DFT results

With r²SCAN+rVV10, we obtain for BH₃(ads) on bare monoclinic-phase HfO₂(1̄11) (associative (non-dissociative) adsorption at 0.76 nm⁻²) a shortest bond from adsorbate B to surface Hf of 2.73 Å, a shortest bond from adsorbate H to surface Hf of 2.10 Å, a shortest bond from adsorbate B to surface O of 1.48 Å and a largest change in B-H bond length on adsorption of 0.088 Å.